DFT results

Crystal; Symmetry; System; Functional; Remark; Surface energy σ [J/m²]; experiment
Mo3Co3Al2 (10-10) surface; R32, No. 155; 4.0 Å film; HSE06; doubtful: it includes the strain energy of another functional's geometry; 2.3; -
SrMgAg2Ga2; P-3m1; (11-20) surface, 9.0 Å film; PET-OMat-S (machine-learned potential); -; 0.7; -
BaRh4Sn6; I-42m; (001) surface, 4.8 Å film; vdW-DF3-opt2; doubtful: it includes the strain energy of another functional's geometry; 1.1; -
TaCoNi2 (1 0 0) surface; I-4m2, No. 119; 9.1 Å film; HSE06; doubtful: it includes the strain energy of another functional's geometry; 3.0; -
Ba2Ca3Ag2 (1 1 0) surface; C2/m, No. 12; 12.6 Å film; PBEsol; -; 0.6; -
A15 Cr (0 0 1) surface; -; 12.9 Å film; ADP (force field); -; 2.1; Cr (Im-3m): mean surface energy 2.3 J/m² (at the melting point)
HgZn3STe3 (11-20) surface; P3m1, No. 156; 8.5 Å film; r²SCAN; -; 0.1; -
NiCuTe (1 1 0) surface; F-43m, No. 216; 6.1 Å film; HSE06; doubtful: it includes the strain energy of another functional's geometry; 0.8; -
AgZnGa; I4mm; (110) surface, 12.2 Å film; PET-OMAD-S (machine-learned potential); -; 0.5; -
TiIrCoAl (1 1 0) surface; P4mm, No. 99; 10.6 Å film; HSE06; doubtful: it includes the strain energy of another functional's geometry; 1.7; -
BaPb4Se5 (0 1 0) surface; Immm, No. 71; 12.4 Å film; r²SCAN; -; 0.2; -
CoPtCu2; I-4m2; (100) surface, 7.4 Å film; PBEsol; -; 2.1; -